When 2H-MoTe<sub>2</sub>:As (P63/mmc, [As] = 2.6×10²⁰ cm⁻³, 1% of Te sites) (bulk, supercell model with neutral dopants, fixed undoped r2SCAN+rVV10 lattice, Wyckoff site symmetry 3m) is calculated with r²SCAN+rVV10 (remark: not checked against measurements), the average distance from As to its nearest neighbors is 2.537 Å, the distance of As from the ideal lattice position is 0.22 Å and the average first-nearest-neighbor (1NN) distance at the host site prior to substitution is 2.722 Å.